First-principles data

Within r2SCAN+U, a (110)-oriented CoTa2O6 surface [P42/mnm] (2 O termination above O) is found to have a local moment on the cobalt atoms nearest the surface of 2.56 μ_B.
Within r2SCAN+rVV10, a (001)-oriented Ca3Cu2O4Br2 surface [I4/mmm] (Br termination above Ca) is found to have a local moment on the copper atoms nearest the surface of 0.49 μ_B.
Within r2SCAN, a (110)-oriented L21 UAu2In surface (UAu2In termination above UAu2In) is found to have a local moment on the uranium atoms nearest the surface of 2.67 μ_B.
Within r2SCAN, the (11-20) surface of Ca4IrO6 [R-3c] (ending in Ca2O2 over Ca) is found to have a local moment on the iridium atoms nearest the surface of 0.46 μ_B.
The (110) surface of CuInCr4S8 [F-43m] (ending in S over CrS and CuInCr2S4) was studied in r2SCAN, where its local moment on the chromium atoms nearest the surface equals 2.60 μ_B.
Within r2SCAN+rVV10, a (001)-oriented CrPSe3 surface [P21/m] (PSe termination above 2 Se) is found to have a local moment on the chromium atoms nearest the surface of 2.86 μ_B.
a (100)-oriented Gd2GeO5 surface [P21/c] (2 O termination above Gd) was studied in r2SCAN, where its local moment on the gadolinium atoms nearest the surface equals 6.82 μ_B.
Within r2SCAN, the (111) surface of SrCuO2 [Cmcm] (ending in O over Cu) is found to have a local moment on the copper atoms nearest the surface of 0.27 μ_B.
a (010)-oriented V2FePt3 surface [Cmmm] (VPt termination above FePt) was studied in r2SCAN, where its local moment on the vanadium atoms nearest the surface equals 2.31 μ_B and its local moment on the iron atoms nearest the surface equals 3.17 μ_B.
Within r2SCAN, a (101)-oriented CaCo2As2 surface [I4/mmm] (As termination above Co) is found to have a local moment on the cobalt atoms nearest the surface of 1.43 μ_B.
Within r2SCAN, a (111)-oriented NaCuF3 surface [P21/c] (2 F termination above F) is found to have a local moment on the copper atoms nearest the surface of 0.71 μ_B.
a (101)-oriented FeCoAl2 surface [I4/mmm] (half a layer of Fe termination above Al) was studied in r2SCAN, where its local moment on the iron atoms nearest the surface equals 2.95 μ_B.
a (001)-oriented CeIr2Si2 surface [I4/mmm] (half a layer of Ce termination above Si) was studied in r2SCAN, where its local moment on the cerium atoms nearest the surface equals 0.99 μ_B.
Within r2SCAN, the (100) surface of CaFeO3 [Pnma] (ending in 2 O over Ca) is found to have a local moment on the iron atoms nearest the surface of 2.84 μ_B.
a (10-1)-oriented MnTe2S6 surface [C2/m] (half a layer of S termination above half a layer of Te, half a layer of S, half a layer of Mn, half a layer of S, half a layer of Te, half a layer of S and S) was studied in r2SCAN+rVV10, where its local moment on the manganese atoms nearest the surface equals 2.89 μ_B.
a (111)-oriented CuAl2O4 spinel surface (half a layer of Al termination above Cu) was studied in r2SCAN, where its local moment on the copper atoms nearest the surface equals 0.59 μ_B.